| formula | space group | theory | remark | result | measured |
|---|---|---|---|---|---|
| In16Zn7AgO32 | P-43m, No. 215 | r²SCANh | the magnetic order is undecided | largest site-resolved magnetic moment 0.45 μ_B; magnetization 0.02 T | - |
| Ce2PI2 | P-3m1, No. 164 | r²SCAN+D4 | the magnetic order is undecided | largest site-resolved magnetic moment 1.03 μ_B; magnetization 0.15 T; Fermi-level spin polarization magnitude 29 %; energy gain of the FM state over the most stable alternative spin configuration 0.0 meV per magnetic atom | - |
| rock-salt manganese mononitride | Fm-3m, No. 225 | r2SCAN | - | largest site-resolved magnetic moment 3.30 μ_B; magnetization 0.00 T; Fermi-level spin polarization magnitude 0.00 %; energy gain of the FM state over the most stable alternative spin configuration -121 meV per magnetic atom | MnN (θ, tetragonally distorted rocksalt, I4/mmm): ordered moment 3.3 μB (for Mn, 298 K, neutron powder diffraction) |
| Bi16MgNi7O48 | C2/m | r²SCAN+U | the magnetic order is undecided | largest site-resolved magnetic moment 1.69 μ_B; magnetization 0.03 T; Fermi-level spin polarization magnitude 22 %; energy gain of the FM state over the most stable alternative spin configuration -10 meV per magnetic atom | - |
| NbW2O8 | P21/m | r²SCAN+rVV10 | - | largest site-resolved magnetic moment 0.19 μ_B; magnetization 0.00 T; Fermi-level spin polarization magnitude 0.00 %; energy gain of the FM state over the most stable alternative spin configuration -6 meV per magnetic atom | - |
| NiSi15C8N32 | P1, No. 1 | r2SCAN | the magnetic order is undecided | largest site-resolved magnetic moment 1.81 μ_B; magnetization 0.00 T; energy gain of the FM state over the most stable alternative spin configuration -1 meV per magnetic atom | - |
| VAl8Ga7Ag16S32 | I-4, No. 82 | r²SCANh | the magnetic order is undecided | largest site-resolved magnetic moment 1.69 μ_B; magnetization 0.02 T | - |
| Ba4Ti4O11 | P4/mmm | r2SCAN | - | largest site-resolved magnetic moment 0.18 μ_B; magnetization 0.00 T; Fermi-level spin polarization magnitude 0.00 %; energy gain of the FM state over the most stable alternative spin configuration -20 meV per magnetic atom | - |
| Li4CuAl3O8 | R-3m | r2SCAN | - | largest site-resolved magnetic moment 1.00 μ_B; magnetization 0.00 T; energy gain of the FM state over the most stable alternative spin configuration -39 meV per magnetic atom | - |
| Ir5Mn3 | Cmmm, No. 65 | r2SCAN | - | largest site-resolved magnetic moment 3.51 μ_B; magnetization 0.22 T; Fermi-level spin polarization magnitude 49 %; energy gain of the FM state over the most stable alternative spin configuration -200 meV per magnetic atom | - |
| TbFe2Al | P-3m1 | r2SCAN | 4f moments left out | largest site-resolved magnetic moment 2.69 μ_B; magnetization 0.75 T; Fermi-level spin polarization magnitude 28 %; energy gain of the FM state over the most stable alternative spin configuration 11 meV per magnetic atom | - |
| Cr5Te4Se4 | C2/m, No. 12 | r2SCAN | - | largest site-resolved magnetic moment 3.09 μ_B; magnetization 0.55 T; Fermi-level spin polarization magnitude 66 %; energy gain of the FM state over the most stable alternative spin configuration 25 meV per magnetic atom | - |
| Nb7CrBa8O28 | Cm, No. 8 | r2SCAN | the magnetic order is undecided | largest site-resolved magnetic moment 0.73 μ_B; magnetization 0.01 T; energy gain of the FM state over the most stable alternative spin configuration 0.0 meV per magnetic atom | - |
| γ-titanium monoaluminide | - | r2SCAN | the magnetic order is undecided | largest site-resolved magnetic moment 0.36 μ_B; magnetization 0.00 T; Fermi-level spin polarization magnitude 0.00 %; energy gain of the FM state over the most stable alternative spin configuration -1.1 meV per magnetic atom | - |
| HfIn7Ag8Te8Se8 | C2, No. 5 | r²SCAN+rVV10 | the magnetic order is undecided | largest site-resolved magnetic moment 0.18 μ_B; magnetization 0.00 T; Fermi-level spin polarization magnitude 0.00 %; energy gain of the FM state over the most stable alternative spin configuration -1 meV per magnetic atom | - |
| Mn3B2 | P4/mbm | r2SCAN | - | largest site-resolved magnetic moment 2.08 μ_B; magnetization 1.48 T; Fermi-level spin polarization magnitude 56 %; energy gain of the FM state over the most stable alternative spin configuration 10 meV per magnetic atom | - |
| CuBa2Ge2O7 | P-42_1m, No. 113 | r2SCAN | - | largest site-resolved magnetic moment 0.68 μ_B; magnetization 0.00 T; energy gain of the FM state over the most stable alternative spin configuration -3 meV per magnetic atom | - |
| Fe6Si2B | P-62m, No. 189 | r2SCAN | - | largest site-resolved magnetic moment 2.45 μ_B; magnetization 1.61 T; Fermi-level spin polarization magnitude 47 %; energy gain of the FM state over the most stable alternative spin configuration 61 meV per magnetic atom | - |
| VZr27Te26 | P-6m2, No. 187 | r2SCAN | - | largest site-resolved magnetic moment 2.85 μ_B; magnetization 0.05 T; Fermi-level spin polarization magnitude 54 %; energy gain of the FM state over the most stable alternative spin configuration 10 meV per magnetic atom | - |
| V2MnAg2BaO8 | P-3, No. 147 | HSE06+D3 | the magnetic order is undecided | largest site-resolved magnetic moment 4.19 μ_B; magnetization 0.31 T; energy gain of the FM state over the most stable alternative spin configuration 0.0 meV per magnetic atom | - |
| Fe2P2O7 (iron(II) diphosphate) | P2_1/c, No. 14 | r²SCAN+U | - | largest site-resolved magnetic moment 3.44 μ_B; magnetization 0.00 T; energy gain of the FM state over the most stable alternative spin configuration -2 meV per magnetic atom | - |
| SnAl2La2 | Cmcm, No. 63 | r2SCAN | the magnetic order is undecided | largest site-resolved magnetic moment 0.19 μ_B; magnetization 0.00 T; Fermi-level spin polarization magnitude 0.00 %; energy gain of the FM state over the most stable alternative spin configuration -1 meV per magnetic atom | - |
| Gd4Al4O11 | Pm | r2SCAN | - | largest site-resolved magnetic moment 6.88 μ_B; magnetization 0.00 T; energy gain of the FM state over the most stable alternative spin configuration -3 meV per magnetic atom | - |
| NiNb2O6 | Pbcn | r²SCAN+U | the magnetic order is undecided | largest site-resolved magnetic moment 1.70 μ_B; magnetization 0.23 T; energy gain of the FM state over the most stable alternative spin configuration 0.0 meV per magnetic atom | - |
| MgBa3O | Pm-3m, No. 221 | r2SCAN | - | largest site-resolved magnetic moment 0.29 μ_B; magnetization 0.00 T; Fermi-level spin polarization magnitude 0.00 %; energy gain of the FM state over the most stable alternative spin configuration -19 meV per magnetic atom | - |
| Pt2CeB | P6_222, No. 180 | r2SCAN | the magnetic order is undecided | largest site-resolved magnetic moment 0.92 μ_B; magnetization 0.17 T; Fermi-level spin polarization magnitude 27 % | - |
| Sr7NiRh8Te8O48 | P1 | HSE06 | the magnetic order is undecided | largest site-resolved magnetic moment 1.67 μ_B; magnetization 0.12 T; energy gain of the FM state over the most stable alternative spin configuration 1 meV per magnetic atom | - |
| Ga2CoFe5 | P-4m2, No. 115 | r2SCAN | - | largest site-resolved magnetic moment 2.74 μ_B; magnetization 1.72 T; Fermi-level spin polarization magnitude 48 %; energy gain of the FM state over the most stable alternative spin configuration 89 meV per magnetic atom | - |
| Ag8PtIn7Te8Se8 | P1 | r²SCAN+rVV10 | - | largest site-resolved magnetic moment 0.17 μ_B; magnetization 0.00 T; energy gain of the FM state over the most stable alternative spin configuration -6 meV per magnetic atom | - |
| hcp elemental iron | P6_3/mmc, No. 194 | r2SCAN | - | largest site-resolved magnetic moment 2.87 μ_B; magnetization 2.65 T; Fermi-level spin polarization magnitude 74 %; energy gain of the FM state over the most stable alternative spin configuration 110 meV per magnetic atom | Fe (α, Im-3m): saturation magnetisation 2.16 T; Fe (γ (fcc), Fm-3m): ordered moment 0.7 μB (for Fe, approximate, metastable γ-Fe at low temperature) |
| NiHg7Rb16F32 | Pmmm, No. 47 | r²SCAN0 | the magnetic order is undecided | largest site-resolved magnetic moment 1.78 μ_B; magnetization 0.02 T | - |
| SrLaMnSbO6 | Pc | r²SCAN+U | - | largest site-resolved magnetic moment 4.21 μ_B; magnetization 0.00 T; energy gain of the FM state over the most stable alternative spin configuration -14 meV per magnetic atom | - |